Simulation summary

Crystal; Space group; Case; Method; Remark; Maximum zone-center phonon frequency (no LO-TO splitting) [cm^-1]
B2AlP2As; I-4m2; -; PET-OMat-S (machine-learned potential); without LO-TO splitting; 680
ZrCo2P2; I4/mmm; -; MACE-MPA-0 (machine-learned potential); without LO-TO splitting; 410
Zn2HgCd3Te6; P3m1, No. 156; -; SevenNet-0+D3(BJ) (machine-learned potential); without LO-TO splitting; 169
HgBaKAs; F-43m, No. 216; -; PET-OMAD-S (machine-learned potential); without LO-TO splitting; 130
In4Al2As3Sb3; P3m1; on the lattice of In4Al2P3Sb3; DFT (r2SCAN); without LO-TO splitting; 375
W3Ta2Ti; P4/mmm, No. 123; -; hybrid DFT (HSE06); without LO-TO splitting; 278
Sn7STe6; R-3m, No. 166; -; PET-OMAD-S (machine-learned potential); without LO-TO splitting; 178
OsCsF6; R-3m, No. 166; -; HSE12s; without LO-TO splitting; 715
Hf3S4Te2; P3m1, No. 156; -; r²SCAN+D3(BJ); without LO-TO splitting; 316
Ga3In4Sb3As4; R3m, No. 160; -; DFT (r2SCAN); without LO-TO splitting; 254
Al3Ru2; I4/mmm, No. 139; -1% [100] uniaxial strain; hybrid DFT (HSE06); without LO-TO splitting; 420
HfZrO4; P-4m2; at 2.5 GPa; DFT (r2SCAN); without LO-TO splitting; 675
InSbO3; R3m, No. 160; -; DFT (PBEsol); without LO-TO splitting; 672
MoVW2; Fm-3m, No. 225; in the Nb2VMo lattice; DFT (PBEsol); without LO-TO splitting; 265
SnCdK2S4; C2, No. 5; -0.8% [010] uniaxial strain; DFT (PBEsol); without LO-TO splitting; 346
InNb4C2O; P-6m2, No. 187; -; SevenNet-l3i5 (machine-learned potential); without LO-TO splitting; 621